Computed values

- ordered BaZr0.5Ti0.5O3 (space group P4/mmm): PBE+U calculated E_g^dir 2.383 eV
- BiSb3S6, sheet: PBE calculated E_g^dir 1.567 eV
- ordered LiTa0.5Nb0.5O3 (space group P4/m): HSE06@PBE calculated E_g^dir 4.227 eV
- Rb2TlBiCl6 (space group Fm-3m), on the lattice of Cs2TlBiCl6: SCAN calculated E_g^dir 2.137 eV